DFT-HSE06 gives V_O with SH added, near the amorphous Al2O3/amorphous InGaZnO4 interface (at a depth of 0.2 Å in amorphous InGaZnO4 from interface 1) (remark: one site in one model; the passivant doesn't stay bonded at the defect; this method missed its lab check) an isotropic 33S hyperfine splitting constant of the atom bearing the most spin density, in the +4 charge state of 20.0 MHz.